Calculated properties

C14H16N6O2 [No. 9] by r2SCAN+rVV10 → nearest neighbours (H–N) 1.03 Å, nearest neighbours (H–O) 1.03 Å, nearest neighbours (C–H) 1.08 Å, nearest neighbours (C–O) 1.23 Å, nearest neighbours (C–N) 1.29 Å